Simulation summary

## β-Si3N4(0001) with 6.0 NH2 and 6.0 NH per nm², etch step (*N)2(*NH)SiF + COF2(g) → (*N)2SiF2 + *NH(COF) (COF2 breaking the Si-N back bond (to *NH)), 1.50 nm² cell
transition-state theory on RPBE//r2SCAN+rVV10 results
remark: r2SCAN+rVV10 missed its lab check on barriers
log10 of the gas-surface reaction rate per open site in s⁻¹ at 1 Torr and 25 °C, gas phase as the initial state: -57.6
log10 of the gas-surface reaction rate per open site in s⁻¹ at 1 Torr and 250 °C, gas phase as the initial state: -32.9
log10 of the gas-surface reaction rate per open site in s⁻¹ at 1 Torr and 600 °C, gas phase as the initial state: -19.7